First-principles data

With r²SCAN+rVV10, we obtain for Rb₅AsSe₄Cl₂ in Amm2, #38 a nearest neighbours (As–Se) of 2.31 Å and a nearest neighbours (Rb–Cl) of 3.27 Å.

With DFT-r2SCAN, we obtain for Ca₂Pd₃P₄ in I4/mmm, #139 a nearest neighbours (Pd–P) of 2.39 Å, a nearest neighbours (Ca–P) of 3.03 Å and a nearest neighbours (Ca–Pd) of 3.15 Å.

Calculations on Ba₆RhI₃Br₂ in C2/m, #12 with r²SCAN+rVV10 yield a nearest neighbours (Ba–Rh) of 3.02 Å, a nearest neighbours (Ba–Br) of 3.37 Å and a nearest neighbours (Ba–I) of 3.54 Å.

With DFT-r2SCAN, we obtain for Au₆InSn in I4/mmm, #139 a nearest neighbours (Au–Au) of 2.78 Å, a nearest neighbours (Au–In) of 2.80 Å and a nearest neighbours (Au–Sn) of 2.85 Å.

Calculations on Cr₃Ti₃Nb₂O₁₆ in P1, #1 with r²SCAN+U yield a nearest neighbours (Cr–O) of 1.84 Å, a nearest neighbours (Nb–O) of 1.88 Å and a nearest neighbours (Ti–O) of 1.89 Å.

With DFT-r2SCAN, we obtain for TiTa₃Nb in C2/m, #12 a nearest neighbours (Ti–Ti) of 2.78 Å, a nearest neighbours (Ta–Nb) of 2.82 Å, a nearest neighbours (Ta–Ta) of 2.82 Å and a nearest neighbours (Ti–Ta) of 2.84 Å.

With DFT-r2SCAN, we obtain for Sc₄CoPd in C2/c, #15 a nearest neighbours (Sc–Co) of 2.60 Å and a nearest neighbours (Sc–Pd) of 2.82 Å.

With r²SCAN+rVV10, we obtain for La₆AsP₅ in C2/m, #12 a nearest neighbours (La–P) of 3.01 Å and a nearest neighbours (La–As) of 3.06 Å.

Calculations on Pd₃BiP in Imma, #74 with DFT-r2SCAN yield a nearest neighbours (Pd–P) of 2.34 Å and a nearest neighbours (Pd–Bi) of 2.92 Å.

With r²SCAN+rVV10, we obtain for VSeCl in C2/m a nearest neighbours (V–Se) of 2.41 Å and a nearest neighbours (V–Cl) of 2.51 Å.

With DFT-r2SCAN, we obtain for TiMnNiAl in F-43m, #216 a nearest neighbours (Mn–Al) of 2.53 Å, a nearest neighbours (Ni–Al) of 2.53 Å and a nearest neighbours (Ti–Mn) of 2.53 Å.

With DFT-r2SCAN, we obtain for LuPbH in P-6m2, #187 a nearest neighbours (Lu–H) of 2.06 Å and a nearest neighbours (Lu–Pb) of 3.27 Å.

With DFT-r2SCAN, we obtain for Sc₂Ni₃ in Cmce, #64 a nearest neighbours (Ni–Ni) of 2.34 Å and a nearest neighbours (Sc–Ni) of 2.61 Å.

Calculations on Hf₃In₄ in P4/mbm, #127 with DFT-r2SCAN yield a nearest neighbours (Hf–In) of 3.04 Å.

With DFT-r2SCAN, we obtain for Co₂NiPt in P4/mmm, #123 a nearest neighbours (Co–Co) of 2.54 Å and a nearest neighbours (Ni–Pt) of 2.54 Å.

With r²SCAN+U, we obtain for EuCrF5 in P21/c a nearest neighbours (Cr–F) of 1.90 Å and a nearest neighbours (Eu–F) of 2.31 Å.